{"compound": "W(110) surface, bare before 14.2 F per nm² were added", "system": "one impact of a neutral 25 eV Ar atom, incident along the normal, aimed at a point 0.1 Å from the highest atom, which is F, on a line that passes 0.08 Å from F 1.6 Å above the top and 1.37 Å from W at the top, slab at 0 K, at the moment of the greatest force on the projectile", "method": "r2SCAN", "remark": "not checked against measurements; one trajectory, not a mean", "potential energy (relative to the slab at rest and the projectile far away) [eV]": 10.82}